## N2 Ru1 W1 (No. 156), (11-20) surface, 5.6 Å thick film
GGA-PBE results
remark: doubtful: it includes the strain energy of another functional's geometry
surface energy per unit area: 1.35 J m⁻²

## Se1 Te1 Zr1 (No. 156), isolated sheet, 4-layer
optB88-vdW results
remark: doubtful
work function φ: 5.04 eV

## ZrS3, sheet
r²SCAN results
conduction band minimum below the vacuum level: 4.78 eV

## Al3 As1 Ga3 Sb5 (No. 1), Te-on-Sb substitution (TeSb) (site 3 of 5), 1 out of 10
RPBE+D3 results
remark: doubtful: it includes the strain energy of another functional's geometry
substitution energy: -0.04 eV